Simulation summary

| crystal | symmetry | system | method | remark | result |
|---|---|---|---|---|---|
| Au₄CaCd₂ | No. 139 | at the r2SCAN equilibrium geometry | r2SCAN + Boltzmann transport with a constant mean free path | this method missed its lab check; the bands' parts of the mean Hall coefficient nearly cancel, so unequal scattering could change even its sign | Hall carrier density at 295 K from the absolute value of the average Hall coefficient 13.6 ×10²² cm⁻³; Hall-effect mobility at 295 K per nm of carrier mean free path 0.290 cm²/(V s) |
| Mn5Si3-type Si₃Zr₅ | No. 193 | at the r2SCAN equilibrium geometry | HSE06 + Boltzmann transport with a constant mean free path | the same calculation in r2SCAN missed its lab check | Hall carrier density at 295 K from the absolute value of the average Hall coefficient 1.50 ×10²² cm⁻³; Hall-effect mobility at 295 K per nm of carrier mean free path 1.50 cm²/(V s) |
| antiperovskite CInLa₃ | - | at the r2SCAN equilibrium geometry | LAK + Boltzmann transport with a constant mean free path | the same calculation in r2SCAN missed its lab check | Hall carrier density at 295 K from the absolute value of the average Hall coefficient 0.831 ×10²² cm⁻³; Hall-effect mobility at 295 K per nm of carrier mean free path 1.64 cm²/(V s) |
| AlAuLu | No. 189 | at the r2SCAN equilibrium geometry | r2SCAN + SOC + Boltzmann transport with a constant mean free path | the same calculation in r2SCAN missed its lab check; so anisotropic that a polycrystal's value can lie far from the mean | Hall carrier density at 295 K from the absolute value of the average Hall coefficient 1.43 ×10²² cm⁻³; Hall-effect mobility at 295 K per nm of carrier mean free path 2.37 cm²/(V s) |
| ThSi2-type BaGe₂ | - | at the r2SCAN equilibrium geometry | r2SCAN + SOC + Boltzmann transport with a constant mean free path | the same calculation in r2SCAN missed its lab check | Hall carrier density at 295 K from the absolute value of the average Hall coefficient 2.35 ×10²² cm⁻³; Hall-effect mobility at 295 K per nm of carrier mean free path 0.820 cm²/(V s) |
| WP2 | C2/m | r2SCAN structure, axes b < c < a | PBEsol + Boltzmann transport with a constant mean free path | the same calculation in r2SCAN missed its lab check; so anisotropic that a polycrystal's value can lie far from the mean | Hall carrier density at 295 K from the absolute value of the average Hall coefficient 2.29 ×10²² cm⁻³; Hall-effect mobility at 295 K per nm of carrier mean free path 1.05 cm²/(V s) |
| potarite (HgPd) | - | at the r2SCAN equilibrium geometry | r2SCAN + Boltzmann transport with a constant mean free path | this method missed its lab check; the bands' parts of the mean Hall coefficient nearly cancel, so unequal scattering could change even its sign | Hall carrier density at 295 K from the absolute value of the average Hall coefficient 35.1 ×10²² cm⁻³; Hall-effect mobility at 295 K per nm of carrier mean free path 0.142 cm²/(V s) |
| IPdTe | No. 131 | at the r2SCAN equilibrium geometry | r2SCAN + Boltzmann transport with a constant mean free path | this method missed its lab check; without dispersion, so weakly bound layers or chains may lie too far apart; so anisotropic that a polycrystal's value can lie far from the mean | Hall carrier density at 295 K from the absolute value of the average Hall coefficient 0.106 ×10²² cm⁻³ |
| Au₂BaSn₂ | No. 129 | at the r2SCAN equilibrium geometry | HSE06 + Boltzmann transport with a constant mean free path | the same calculation in r2SCAN missed its lab check; so anisotropic that a polycrystal's value can lie far from the mean | Hall carrier density at 295 K from the absolute value of the average Hall coefficient 3.01 ×10²² cm⁻³; Hall-effect mobility at 295 K per nm of carrier mean free path 1.30 cm²/(V s) |
| tetragonal C₂La | No. 139 | at the r2SCAN equilibrium geometry | LAK + Boltzmann transport with a constant mean free path | the same calculation in r2SCAN missed its lab check | Hall carrier density at 295 K from the absolute value of the average Hall coefficient 2.22 ×10²² cm⁻³; Hall-effect mobility at 295 K per nm of carrier mean free path 2.23 cm²/(V s) |
| Ni₂Sc₂Sn | No. 127 | at the r2SCAN equilibrium geometry | HSE06 + Boltzmann transport with a constant mean free path | the same calculation in r2SCAN missed its lab check; the mean Hall coefficient's sign depends on the scattering that is assumed; so anisotropic that a polycrystal's value can lie far from the mean | Hall carrier density at 295 K from the absolute value of the average Hall coefficient 1.58 ×10²² cm⁻³; Hall-effect mobility at 295 K per nm of carrier mean free path 2.87 cm²/(V s) |
| GaPd | No. 198 | at the r2SCAN equilibrium geometry | HSE06 + Boltzmann transport with a constant mean free path | the same calculation in r2SCAN missed its lab check | Hall carrier density at 295 K from the absolute value of the average Hall coefficient 1.04 ×10²² cm⁻³; Hall-effect mobility at 295 K per nm of carrier mean free path 3.80 cm²/(V s) |
| Rh₃W | No. 194 | at the r2SCAN equilibrium geometry | r2SCAN + Boltzmann transport with a constant mean free path | this method missed its lab check | Hall carrier density at 295 K from the absolute value of the average Hall coefficient 5.47 ×10²² cm⁻³; Hall-effect mobility at 295 K per nm of carrier mean free path 1.12 cm²/(V s) |
| Au₂Y₃ | No. 127 | at the r2SCAN equilibrium geometry | LAK + Boltzmann transport with a constant mean free path | the same calculation in r2SCAN missed its lab check | Hall carrier density at 295 K from the absolute value of the average Hall coefficient 2.83 ×10²² cm⁻³; Hall-effect mobility at 295 K per nm of carrier mean free path 0.908 cm²/(V s) |
| B2 AuLu | - | at the r2SCAN equilibrium geometry | PBEsol + Boltzmann transport with a constant mean free path | the same calculation in r2SCAN missed its lab check | Hall carrier density at 295 K from the absolute value of the average Hall coefficient 9.15 ×10²² cm⁻³; Hall-effect mobility at 295 K per nm of carrier mean free path 0.595 cm²/(V s) |
| D022 TaPd3 | I4/mmm | r2SCAN structure | r2SCAN + Boltzmann transport with a constant mean free path | this method missed its lab check | Hall carrier density at 295 K from the absolute value of the average Hall coefficient 3.12 ×10²² cm⁻³; Hall-effect mobility at 295 K per nm of carrier mean free path 1.34 cm²/(V s) |